Calculated properties

MnZrF6 (P63/mmc)
functional: r²SCAN+U
volume: 17.4 Å³ per atom